Computed values

At the PBE level, Co₂Fe₂NiPt (space group Amm2, orthorhombic) (-1% biaxial strain in the (001) plane) shows a net moment of 1.7 μB per atom.
At the MACE-MPA-0 (machine-learned potential) level, AuCuHgI₄ (space group P222, orthorhombic) (remark: without LO-TO splitting) shows a top optical phonon of 119 cm⁻¹.
According to PBE, CCr₂Pd₃ (space group P4₃32, cubic) has a largest spin moment on one atom of 3.150 μB.
According to MS2, Sn5Si (space group P3m1) (remark: doubtful) has a density of states within about 0.2 eV of the Fermi level of 0.041 states/eV per atom.
At the rev-vdW-DF2 level, CGe₂Sn₃ (space group P3m1, trigonal) shows a density of states within about 0.2 eV of the Fermi level of 0.292 states/eV per atom.
At the PBE level, Bi₂FeO₆Ru (space group R3, rhombohedral) (+2% biaxial strain in the (0001) plane) shows a density of states at the Fermi level of 0.434 states/eV per atom, a spin polarisation near the Fermi level of -99.68 % and a largest spin moment on one atom of 3.813 μB.
At the Tersoff (force field) level, Ge₃Si₅ (space group Amm2, orthorhombic) (-0.8% uniaxial strain along [010]) (remark: without LO-TO splitting) shows a top optical phonon of 507 cm⁻¹.
At the r2SCAN level, NbW₃ (space group Fm3̄m, cubic) (remark: without LO-TO splitting) shows a top optical phonon of 248 cm⁻¹.
At the r2SCAN level, BaFe₂O₆Ti (space group R3, rhombohedral) (+1% uniaxial strain along [0001]) shows a net moment of 0.0 μB per atom.
According to PBEsol, YSc2In3N6 (space group P3m1) (+2% biaxial strain in the (0001) plane) has a volume of 13 Å³ per atom.
At the PBEsol level, In₃Mg (space group I4/mmm, tetragonal) shows a calculated band gap of 0.0 eV.
According to BKS (force field), coesite (SiO2) (space group C2/c) (+2.25% biaxial strain in the (001) plane) has an energy relative to the unstrained cell of 8.455 meV/atom and a mean in-plane stress, positive in tension of 5.212 GPa.